First-principles data

Crystal  Space group  Case  Functional  Remark  Result
gas-phase reaction W(CH3O)F5 + CH3OH → W(CH3O)2F4 + HF  -  -  CCSD(T)//ωB97X-D3(BJ)  the same calculation in ωB97M-V missed its lab check on transition metals' reaction enthalpies  H(products) − H(reactants) at 298 K -15.9 kJ/mol
Mg and Ta co-doped wurtzite GaN (16.7% and 8.33% of cation sites, respectively)  -  zero stress, single Ga36Mg8Ta4N48 SQS, homogeneous polarization switching via the nonpolar h-BN-like phase  r2SCAN+rVV10  -  average relative displacement of anions and cations on polarization reversal 1.260 Å; average effective charge carried by an anion during switching -3.01 e
amorphous oxide of In and Zn in the atomic ratio 1:5  -  O atom (bonded to 1 In and 3 Zn; 3.13 Å from the defect) at an O vacancy with one H 2.2 Å away (charge -1; as H on metal; the missing O was bonded to 4 Zn; the metals nearest to the vacant site are Zn at 1.6 Å, Zn at 1.6 Å, Zn at 1.9 Å, Zn at 2.3 Å and Zn at 3.4 Å)  DFT-r2SCAN  such values missed their lab check; a learned potential made the glass; it may ionize in a larger cell; metals trap two of the electrons, and in HSE06 such forms are almost never as stable as charge +1  ¹⁷O QCC (C_Q) -2.29 MHz; electric-field-gradient (EFG) asymmetry η 0.66
gas-phase reaction SiH2ClN(CH3)2 + HCl → SiHCl2N(CH3)2 + H2  -  -  PW6B95-D3(BJ)//ωB97X-D3(BJ)  the same calculation in ωB97M-V missed its lab check on activation energies  enthalpic barrier at 298 K from infinitely separated reactants along the singlet reaction path 118.3 kJ/mol
the gas-phase ligand exchange SnH(CH3)3 + AlH3 → SnH2(CH3)2 + AlH2(CH3)  -  -  transition-state theory with Eckart tunneling on r2SCAN-D4//ωB97X-D3(BJ)  not checked against measurements  log10 of the bimolecular rate constant in cm³/(molecule·s) at 100 °C (high-pressure limit) -15.4; log10 of the bimolecular rate constant in cm³/(molecule·s) at 200 °C (high-pressure limit) -15.0; log10 of the bimolecular rate constant in cm³/(molecule·s) at 300 °C (high-pressure limit) -14.8; log10 of the bimolecular rate constant in cm³/(molecule·s) at 400 °C (high-pressure limit) -14.5
clean InP(110)  -  reaction Si2H6(g) → SiH3* + SiH3* (dissociative adsorption; SiH3 goes to the In atom and SiH3 to the P atom) at two bonded surface atoms (bare In and bare P), 1.47 nm² cell  r2SCAN+rVV10  its k-points omit Γ, so the gap may be too wide  vacuum-aligned highest occupied eigenvalue of the initial slab -5.61 eV; lowest unoccupied eigenvalue of the slab prior to the step (E_vac = 0) -3.66 eV; E_HOMO − E_vac of the slab after the reaction step with any gaseous product removed -5.60 eV; E_LUMO − E_vac of the slab after reaction, with any gaseous byproduct removed -3.58 eV
the gas-phase ligand exchange HfI4 + SiH2Cl2 → HfHI3 + SiHCl2I  -  -  PBE0-D3(BJ)//ωB97X-D3(BJ)  not checked against measurements  H(products) − H(reactants) at 298 K 114.6 kJ/mol
hydroxylated cubic bixbyite In2O3(111) with 3.4 bridging OH groups per nm²  -  reaction O-H* + InMe2(OiPr) → O-InMe(OiPr)* + CH4 (first ligand exchange), surface cell area 1.78 nm²  r2SCAN+rVV10  -  length of the newly formed In-O bond in the product 2.11 Å
amorphous oxide of In and Zn in the atomic ratio 1:2  -  O atom (bonded to 4 In at 2.08 to 2.35 Å), pristine structure from quench run 5  DFT-r2SCAN  such values missed their lab check; a learned potential made the glass  ¹⁷O QCC (C_Q) -2.27 MHz; electric-field-gradient (EFG) asymmetry η 0.37
aq. H2O2 oxidation of Ga(OH)2(H2O)-AsH2 (Ga-As bond, GaAs cluster model)  -  extra explicit H2O: 6, etchant: 1 mol/L, reaction type: multistep oxidation  ωB97M-V/C-PCM//B3LYP-D4  this method missed its lab check; probably too high, as this functional overestimates saddles with a long O-O bond; the metal has fewer neighbors than in many solids, so may react far more easily than its film; the metal may hold too few waters; ωB97M-V's barriers on metals are below measured ones  activation free energy at 25 °C (largest rise from the reactants or any earlier minimum) 115.8 kJ/mol; log10 of the Eyring rate constant per bond (s⁻¹) at 25 °C and 1 M etchant -7.5
unsupported (101) thin film of I41/amd anatase TiO2 with a thickness of 6 metal-atom layers  -  unpassivated slab, 2×1 in-plane supercell, 1 Zr in place of Ti per 39 Å², dopants in the second cation plane  one-shot HSE06 on r2SCAN+rVV10 orbitals and geometries  the same calculation in r2SCAN+rVV10 missed its lab check  segregation energy from the film's middle (negative if favorable) -0.054 eV per Zr
isolated slab with 8 metal-atom layers built from bulk ferroelectric Pca21 Hf0.5Zr0.5O2 in the (111) orientation  -  P along c, Hf and Zr ordered on alternate planes, F substituted for 4 O per 45 Å² on each face, 2 F per O removed  r2SCAN+rVV10  not checked against measurements  relative change in interlayer spacing from the bulk value for cation layers 1 and 2 (layer 1 at the positive face of the polarisation) 8.3 %; relative change in interlayer spacing from the bulk value for cation layers 2 and 3 (layer 1 at the positive face of the polarisation) 0.0 %; relative change in interlayer spacing from the bulk value for cation layers 5 and 6 (layer 1 at the positive face of the polarisation) 0.3 %; relative change in interlayer spacing from the bulk value for cation layers 6 and 7 (layer 1 at the positive face of the polarisation) -0.3 %
dicopper oxide (Cu2O)  #224  pair made of an O-site vacancy and the H interstitial, charge -1, C2v symmetry, local vibrational mode: the highest of 2  RPBE at r2SCAN's lattice  -  harmonic vibrational frequency (72-site supercell, single k-point) 1240 1/cm
α-Al2O3(0001) bearing 15.3 bridging OH per nm² (hydroxylated)  -  reaction O-H* + (O)2Ti(OiPr)2* → (O)3Ti(OiPr)* + iPrOH (later ligand exchange; following O-H* + Ti(OiPr)4 → O-Ti(OiPr)3* + iPrOH and then O-H* + O-Ti(OiPr)3* → (O)2Ti(OiPr)2* + iPrOH; the grafted Ti is bonded to two O and one OH of the surface), 1.37 nm² surface cell  RPBE//r2SCAN+rVV10  not checked against measurements  reaction energy to the separated products -0.17 eV; energy change to the adsorbed products, before desorption 0.24 eV; volatile by-product desorption energy -0.41 eV
hydroxylated (001) surface of monoclinic HfO2 with 7.6 bridging OH groups per nm²  -  surface O atom (bonded to H and 2 Hf, and to Al of the adsorbate; 0.1 Å above the adsorbate-free surface's top heavy atom) beside the adsorbed product of the step O-H* + AlMe2Cl → O-AlMeCl* + CH4, areal coverage of 0.95 per square nanometer  r2SCAN+rVV10  the product may have lower forms  O-H bond distance 0.96 Å; smallest bonded O–Hf distance 2.17 Å; largest bonded O–Hf distance 2.31 Å; surface–adsorbate O–Al bond length 1.98 Å
bare TiO2 anatase (101) surface  -  surface O atom (bonded to 2 Ti, and to C of the adsorbate; 0.2 Å above the adsorbate-free surface's top heavy atom) beside intact adsorbed hexafluoroacetylacetone (enol), areal coverage of 0.86 per square nanometer  PBEsol ΔSCF on r2SCAN+rVV10 geometries  its lab check passed, but had no case like this; at best metastable, as a reacted form is lower  O 1s binding energy (referenced to the vacuum level of the adsorbate-free surface, calibrated to one measured line) 536.98 eV; O 1s binding energy shift relative to the substrate peak 1.31 eV